First-principles data

Ru(0001) slab with H adatoms in threefold fcc sites at full monolayer coverage, intact adsorbed SiMe3(NMe2), surface coverage 0.99 nm⁻² | r²SCAN on r²SCAN+rVV10 geometries | work function with the adsorbate 4.53 eV
pristine cobalt (0001) substrate, intact adsorbed tBuCOOH, surface coverage 1.19 nm⁻² | r²SCAN on r²SCAN+rVV10 geometries | work function with the adsorbate 3.75 eV